Simulation summary

compound  case  functional  remark  result
a-BN with sp² hybridization  reaction B-N + H2S → B-SH + H-N of one molecule with one B-N bond, at one 1.48 Å bond picked for a low transition state and for a low product, with the attacked B bonded to 3 N, and the leaving N to 3 B at angles of 102° and 143° to the bond  r2SCAN+rVV10  the glass is a bond-switching model  ZPVE contribution to the reactant-complex energy (w.r.t. the infinitely separated molecule and glass) 0.06 eV
amorphous GeSe  reaction Ge-Ge + HCl → Ge-Cl + H-Ge of one molecule with one Ge-Ge bond, at one 2.47 Å bond picked as typical, with the attacked Ge bonded to 2 Se and 2 Ge, and the leaving Ge to 2 Se and 2 Ge at angles of 91°, 102° and 151° to the bond  r2SCAN+rVV10  a learned potential made the glass  ZPVE contribution to the reactant-complex energy (w.r.t. the infinitely separated molecule and glass) 0.03 eV; ZPE-corrected minus uncorrected reaction energy (both measured from the free gas and the empty glass) 0.03 eV
non-crystalline La2Si2O7  reaction Si-O + H2 → Si-H + H-O of one molecule with one Si-O bond, at one 1.61 Å bond picked as typical, with the attacked Si bonded to 4 O, and the leaving O to 1 Si and 2 La at angles of 95° and 139° to the bond  r2SCAN+rVV10  a learned potential made the glass  ZPVE contribution to the reactant-complex energy (w.r.t. the infinitely separated molecule and glass) 0.17 eV
borophosphosilicate glass with three B and two P to 14 Si (modelled as Si28B6P4O75)  reaction Si-O + CH3OH → Si-OCH3 + H-O of one molecule with one Si-O bond, at one 1.63 Å bond picked for a low transition state, with the attacked Si bonded to 4 O, and the leaving O to 1 P and 1 Si at an angle of 151° to the bond  r2SCAN+rVV10  the glass is a bond-switching model  ZPVE contribution to the reactant-complex energy (w.r.t. the infinitely separated molecule and glass) 0.07 eV; ZPE-corrected minus uncorrected reaction energy (both measured from the free gas and the empty glass) 0.06 eV